Simulation summary

r2SCAN+rVV10 gives the band of the rock of CH3 bonded to O (4 modes per cell) at the reacting site after the step O-H* + Si(nPr)(OMe)3 → O-Si(nPr)(OMe)2* + MeOH on amorphous SiO2 surface model (OH coverage = 4.1 nm⁻²) (cell area 1.5 nm²) (remark: such values missed their lab check in r2SCAN+rVV10; one small patch, and a learned potential made the glass; the product may have lower forms) a harmonic wavenumber (intensity-weighted mean) of 1199 cm-1 and a harmonic wavenumber with D in place of H of 925 cm-1.
PBEsol at r2SCAN's lattice gives Al on Si's site next to interstitial O in diamond cubic Si (Fd-3m) (charge +1, C2v symmetry, local vibrational mode: the 3rd highest of 3) a harmonic wavenumber (64-site cell, one k-point) of 540 cm-1.
DFT-PBEsol predicts that the band of the bend of OH bonded to Hf (one mode per cell) at the reacting site before the step O-H* + ZnEt2 → O-ZnEt* + C2H6 on hydroxylated (-111) face of monoclinic-phase HfO2 with singly coordinated OH at 2.3 nm⁻² and bridging OH at 2.3 nm⁻² (cell area 1.3 nm²) (remark: such values missed their lab check in r2SCAN+rVV10) has a harmonic wavenumber of 686 cm-1.
rev-vdW-DF2 predicts that the band of the antisymmetric N-H stretch of hydrogen-bonded NH2 bonded to Si (one mode per cell) at the reacting site after the step N-H* + Hf(MeCp)2Me(OMe) → N-Hf(MeCp)2(OMe)* + CH4 on β-Si3N4(0001) with 6.0 NH2/nm² and 6.0 NH/nm² (cell area 1.5 nm²) (remark: such values missed their lab check in r2SCAN+rVV10; the product may have lower forms) has a harmonic wavenumber of 3492 cm-1.